First-principles data

r²SCAN gives orthorhombic La3In7 [Cmmm, no. 65] a shortest La–In bond length of 3.31 Å and a closest In–In contact distance of 3.36 Å. r2SCAN+U predicts that orthorhombic BaSr7Co2Fe6O24 [Amm2, no. 38] has a shortest Fe–O bond length of 1.88 Å, a shortest Co–O bond length of 1.91 Å, a shortest Sr–O bond length of 2.68 Å and a shortest Ba–O bond length of 2.77 Å. r2SCAN+rVV10 predicts that monoclinic C12H18N4Se2 [C2/c, no. 15] has a shortest C–H bond length of 1.08 Å, a shortest C–N bond length of 1.36 Å and a shortest C–Se bond length of 1.84 Å. r2SCAN+U predicts that monoclinic MgNiGe2O6 [P21/c, no. 14] has a shortest Ge–O bond length of 1.71 Å, a shortest Mg–O bond length of 2.01 Å and a shortest Ni–O bond length of 2.02 Å.